At the HISS level, O on N's site with added H near the interface of pseudomorphic Al0.25Ga0.75N on GaN(0001) (3.4 Å into the Al0.25Ga0.75N from interface 1, the Ga face, (0001), of GaN against Al0.25Ga0.75N) (remark: one site in one model; not checked against measurements) shows an E_b(H) at constant q = +1 (vs. free H atom, E_b > 0 means bound) of -0.61 eV and an energy gain on capture of a neutral H atom from vacuum (Fermi level at the GaN conduction-band minimum, positive if exothermic) of 1.47 eV. According to DFT-HSE06, the H-decorated V_N near the interface between Si3N4 and the polar Al0.25Ga0.75N surfaces (1.4 Å into the Al0.25Ga0.75N from interface 1, the metal face, (0001), of Al0.25Ga0.75N against Si3N4) (remark: one site in one model; the passivant doesn't stay bonded at the defect; its depth differs with its charge; not checked against measurements) has an E_b(H) at constant q = +3 (vs. free H atom, E_b > 0 means bound) of 3.55 eV, an E_b(H) at constant q = +2 (vs. free H atom, E_b > 0 means bound) of 4.10 eV, an E_b(H) at constant q = +1 (vs. free H atom, E_b > 0 means bound) of 1.85 eV, an E_b vs. free H atom (E_F = E_V of Al0.25Ga0.75N, positive when bound) of 4.00 eV and an energy gain on capture of a neutral H atom from vacuum (Fermi level at the centre of the Al0.25Ga0.75N gap, positive if exothermic) of 2.79 eV. According to HISS, substitutional C on an O site with added H near the amorphous HfO2/amorphous In2O3 interface (6.4 Å into the amorphous In2O3 from interface 1) (remark: one site in one model; includes a wider rearrangement of the stack; an unsure charge correction; its depth differs with its charge; not checked against measurements) has a dissociation energy for release of a free H atom, E_F = E_VBM of a-In2O3 of 6.16 eV, a binding energy E_b referenced to an isolated H atom, positive for a bound state, for the Fermi level at the middle of the amorphous In2O3 band gap of 4.68 eV and a binding energy E_b referenced to an isolated H atom, positive for a bound state, for the Fermi level at the conduction band minimum of amorphous In2O3 of 3.20 eV. At the DFT-HSE06 level, a Ga vacancy with added H near the interface of amorphous SiO2 on β-Ga2O3(-201) (2.5 Å into the β-Ga2O3 from interface 1) (remark: one site in one model; not checked against measurements) shows an E_b(H) at constant q = -1 (vs. free H atom, E_b > 0 means bound) of 4.22 eV, an E_b(H) at constant q = -2 (vs. free H atom, E_b > 0 means bound) of 5.22 eV and a binding energy (positive if bound) relative to a free H atom (Fermi level at the CBM of β-Ga2O3) of 3.51 eV. At the DFT-HSE06 level, a near-interface V_C-H defect at SiO2 on the polar faces of 4H-SiC (3.8 Å into the 4H-SiC from interface 1, the Si face, (0001), of 4H-SiC against SiO2) (remark: one site in one model; the passivant doesn't stay bonded at the defect; not checked against measurements) shows an E_b(H) at constant q = -1 (vs. free H atom, E_b > 0 means bound) of 2.71 eV and a binding energy with respect to free atomic hydrogen for a Fermi level at the 4H-SiC conduction-band edge (positive means favourable) of 2.21 eV. At the DFT-HSE06 level, the V_PH complex close to the In0.5Ga0.5As(pseudomorphic)/InP(001) interface (2.3 Å into the InP from interface 1) (remark: one site in one model; not checked against measurements) shows an E_b(H) at constant q = +2 (vs. free H atom, E_b > 0 means bound) of 2.84 eV, an E_b(H) at constant q = +1 (vs. free H atom, E_b > 0 means bound) of 1.84 eV, an E_b(H) at constant q = 0 (vs. free H atom, E_b > 0 means bound) of 2.49 eV, an E_b(H) at constant q = -1 (vs. free H atom, E_b > 0 means bound) of 2.00 eV, an E_b vs. free H atom (E_F = E_V of In0.5Ga0.5As, positive when bound) of 2.36 eV and an energy gain on capture of a neutral H atom from vacuum (Fermi level at the centre of the In0.5Ga0.5As gap, positive if exothermic) of 2.11 eV. According to DFT-r2SCAN, a Si vacancy with added H near the interface of SiO2 on Si0.75Ge0.25(001) strained to Si (3.5 Å into the Si0.75Ge0.25 from interface 1) (remark: one site in one model; a nearby site is lower; a lower state of another sort isn't counted; includes a wider rearrangement of the stack; the defect moves or rebonds away from this site; not checked against measurements) has an E_b(H) at constant q = 0 (vs. free H atom, E_b > 0 means bound) of 3.50 eV, an E_b(H) at constant q = -1 (vs. free H atom, E_b > 0 means bound) of 3.57 eV, an E_b vs. free H atom (E_F = E_V of Si0.75Ge0.25, positive when bound) of 3.50 eV and an energy gain on capture of a neutral H atom from vacuum (Fermi level at the centre of the Si0.75Ge0.25 gap, positive if exothermic) of 3.57 eV. At the DFT-r2SCAN level, N on O's site with added H near the interface of amorphous Al2O3 on amorphous InGaZnO4 (2.7 Å into the amorphous Al2O3 from interface 1) (remark: one site in one model; includes a wider rearrangement of the stack; an unsure charge correction; the passivant doesn't stay bonded at the defect; its depth differs with its charge; not checked against measurements) shows an E_b(H) at constant q = +5 (vs. free H atom, E_b > 0 means bound) of 3.93 eV and a dissociation energy for release of a free H atom, E_F = E_VBM of a-InGaZnO4 of 4.22 eV. At the HISS level, an O vacancy with added H near the interface of SiO2 on Si(001) (5.3 Å into the amorphous SiO2 from interface 1) (remark: one site in one model; not checked against measurements) shows an E_b(H) at constant q = +1 (vs. free H atom, E_b > 0 means bound) of 5.20 eV, an E_b(H) at constant q = 0 (vs. free H atom, E_b > 0 means bound) of 0.89 eV, a binding energy relative to an isolated H atom with the Fermi level at the Si valence band maximum (positive = bound) of 2.05 eV, a BE relative to gas-phase atomic H (E_F = (E_C + E_V)/2 of Si, positive = favorable binding) of 1.35 eV and a H binding energy with respect to the isolated atom, Fermi energy at the conduction-band edge of Si (positive if binding is favourable) of 0.89 eV. At the DFT-HSE06 level, a •As≡Ga3 dangling bond with an added H, near the interface of HfO2 on GaAs(110) (1.1 Å into the GaAs from interface 2, the lower (110) face of GaAs against HfO2) (remark: one site in one model; a lower structure may be missing; the passivant doesn't stay bonded at the defect; the defect moves or rebonds away from this site; its depth differs with its charge; not checked against measurements) shows an E_b(H) at constant q = -1 (vs. free H atom, E_b > 0 means bound) of 1.54 eV. At the DFT-HSE06 level, O vacancy with added H near the amorphous ZrO2/amorphous Al2O3 interface (0.9 Å into the amorphous Al2O3 from interface 1) (remark: one site in one model; includes a wider rearrangement of the stack; a lower structure may be missing; the passivant doesn't stay bonded at the defect; a nearby site is lower; a lower state of another sort isn't counted; its depth differs with its charge; not checked against measurements) shows a dissociation energy for release of a free H atom, E_F = E_VBM of a-ZrO2 of 4.98 eV and a binding energy E_b referenced to an isolated H atom, positive for a bound state, for the Fermi level at the middle of the amorphous ZrO2 band gap of 2.45 eV. At the HSE06+D3(BJ) level, an O dangling bond (back-bonded to two Al atoms) with added H near the amorphous Al2O3/monolayer MoS2 interface (1.2 Å into the amorphous Al2O3 from interface 1) (remark: one site in one model; includes a wider rearrangement of the stack; a lower structure may be missing; not checked against measurements) shows an E_b(H) at constant q = 0 (vs. free H atom, E_b > 0 means bound) of 5.54 eV.